{"formula": "Fe3CoGa", "sg": "Cm, monoclinic", "xc": "r2SCAN", "E_f [eV per atom]": -0.1}